| crystal | case | method | remark | triply degenerate eigenvalue of the elastic dipole tensor (q = +1, EF = Ev, > 0 for dilatation of the crystal) [eV] |
|---|---|---|---|---|
| zinc-blende GeSi | nitrogen-on-silicon substitution, atomically ordered alloy, global-minimum geometry for each charge state q | DFT (r2SCAN) | not checked against measurements | -10.6 |
| beta-CSi | iridium-on-silicon substitution, global-minimum configuration found for each charge state | DFT (r2SCAN) | not checked against measurements | 7.9 |